Computed values

HSE06 on r2SCAN geometries run on 4H-SiC (P63mc) with In on 6.25% of the C sites (3.0×10²¹ cm⁻³), periodic array of neutral dopants, site beside 4 Si (hexagonal), at the undoped r2SCAN lattice, site symmetry 3m, no spin-orbit coupling (remark: not checked against measurements; another form is close in energy, and other methods may prefer it) finished: theoretical mean energy of the second-lowest minority-spin impurity band in the gap (above the valence band edge) = 1.99 eV, theoretical bottom of the second-lowest minority-spin impurity band in the gap (above the valence band edge) = 1.51 eV, theoretical top of the second-lowest minority-spin impurity band in the gap (above the valence band edge) = 2.35 eV, filling of the second-lowest minority-spin impurity band in the gap = 100 %, share on In of the second-lowest minority-spin impurity band in the gap = 33 %, fraction of the second-lowest minority-spin in-gap impurity band localized on the neighbors of In = 26 %
TASK on r2SCAN geometries run on N-doped 4H-SiC (P6₃mc, 1.0×10²¹ cm⁻³, 2.08% of Si sites substituted), neutral impurity under periodic boundary conditions, hexagonal-layer site surrounded by 4 C, site-symmetry group 3m, cell held at the undoped r2SCAN lattice, without spin-orbit coupling (remark: not checked against measurements; another form is close in energy, and other methods may prefer it) finished: theoretical mean energy of the second-lowest minority-spin impurity band in the gap (above the valence band edge) = 2.32 eV, theoretical bottom of the second-lowest minority-spin impurity band in the gap (above the valence band edge) = 2.28 eV, theoretical top of the second-lowest minority-spin impurity band in the gap (above the valence band edge) = 2.35 eV, filling of the second-lowest minority-spin impurity band in the gap = 0.0 %, share on N of the second-lowest minority-spin impurity band in the gap = 29 %, fraction of the second-lowest minority-spin in-gap impurity band localized on the neighbors of N = 33 %